DFT results

| Crystal | Space group | System | Functional | Remark | Result | observed |
|---|---|---|---|---|---|---|
| MoSiC2 | P3m1 | Sb substituting for Si (site 2 of 2), 1 in 8 | PET-OMat-S (machine-learned potential) | - | energy of substitution 2.94 eV | - |
| ordered Si0.25Ge0.75 | P-4m2 | substitutional bismuth impurity at the silicon site (Bi(Si)), substitution level 1/8 | GGA-PBEsol | doubtful | energy of substitution 1.24 eV | - |
| ordered Ge0.5Si0.5O2 | P21 | neutral fluorine at an interstitial site (F(i)), 24 atoms/cell | GGA-PBEsol | - | net spin magnetisation per cell 1 μB; highest spin moment of any atom 0.373 μB | - |
| bcc nickel | - | - | EAM (force field) | - | elastic tensor component C11 101.9 GPa; elastic tensor component C12 165.0 GPa; elastic tensor component C44 135.6 GPa | - |
| cubic gallium antimonide | - | - | GGA-PBEsol | - | ΔH_f -0.12 eV/atom | formation enthalpy -41.7 kJ/mol (ZnS type, 298 K) |
| Ta3Nb3C4N2 | C2 | - | BLYP | - | density of electronic states g(E) within roughly 0.4 eV on either side of the Fermi level 0.433 states/eV per atom | - |
| ordered Sc0.75In0.25N(110) | P4/mmm | 4.6 Å thick film | GGA-PBE | - | IP 3.83 eV | - |
| BST50 (BaSrTi2O6) | R3m | substitutional phosphorus impurity at the oxygen site (P(O)) (5-fold site), substitution level 1/18 | r²SCAN0 | doubtful | net spin magnetisation per cell 0.111 μB; highest spin moment of any atom 0.041 μB | - |